Calculated properties

Na2PbI4 (Cmmm, no. 65) by HSE06 hybrid DFT → theoretical bandgap 3.6 eV
cesium hexachlorotantalate (R-3, no. 148) by GGA-PBEsol → electron effective mass m* 1.17 m_e
SiBiTe3 (P21/m, no. 11) by rev-vdW-DF2 (remark: doubtful) → DOS within ~0.2 eV of EF 0.418 states/eV per atom
Mn3Sn (Fm-3m, no. 225), -4.5% uniaxial strain along [001] by r2SCAN+rVV10 (remark: not the ground state) → net spin moment 2.7 μB per atom
NiAs-type zirconium monotelluride (P63/mmc, no. 194) by r2SCAN meta-GGA (remark: doubtful) → mean carrier speed at the Fermi energy 3.461 10⁵ m/s
InB2N3 (P63/m, no. 176), at 1 GPa by vdW-DF2 → harmonic mean of the directional hole effective masses 1.534 m_e
magnesium silicide (Pnma, no. 62) by SOGGA → DOS within ~0.4 eV of EF 0.236 states/eV per atom
Mn2Rh3Bi (P-3m1) by AM05 → atomic volume 15 Å³ per atom
Ru2CoSi (F-43m), on the lattice of Fe2CoSi by HSE06 hybrid DFT → DOS within ~0.2 eV of EF 0.393 states/eV per atom, spin polarization near the Fermi level -1.02 %, maximum spin magnetic moment on a single atom 1.821 Bohr magnetons
CoFe3N4 (Fmm2) by PBEsol+DMFT → largest lasting magnetic moment of any d shell in the paramagnetic regime 0.285 Bohr magnetons, max. d-shell μ_inst 1.841 Bohr magnetons, quasiparticle mass renormalisation 1.412
TiSn3Se8, atomically thin sheet, +1.5% uniaxial strain in its plane, at right angles to a shortest lattice vector by HSE06 hybrid DFT → theoretical bandgap 0.5 eV
BaNi3 (R-3m, no. 166) by GGA-PBEsol → atomic volume 19 Å³ per atom
RhMnNi2Se8 (C2/m), at 1 GPa by r2SCAN+rVV10 (remark: not the ground state) → distance from rhodium to the furthest atom in its first coordination sphere 2.468 Å, relative volume change -1.951 %
wurtzite magnesium telluride, -1.5% uniaxial strain along [11-20] by HSE06 hybrid DFT → theoretical smallest direct gap 3.266 eV, harmonic mean of the directional hole effective masses 0.575 m_e, total energy per atom referenced to zero strain 0.896 meV per atom, uniaxial stress σ (positive in tension) -0.570 GPa [experiment: unstrained MgTe (β, wurtzite, P63mc): band gap 3.49 eV (direct)]
BaPbRhGe2 (I4mm, no. 107) by SevenNet-l3i5 (machine-learned potential) → atomic volume 25 Å³ per atom
Ti6P2O (C2/m) by GGA-PBEsol → DOS within ~0.2 eV of EF 0.633 states/eV per atom